Calculated properties

Calculations on MgHgGe2As4 (space group #82) with r²SCAN+D3(BJ) yield an E_form of -0.17 eV per atom.
With TM, we obtain for KLaTi2O6 (space group C2/m) an E_form of -3.04 eV per atom.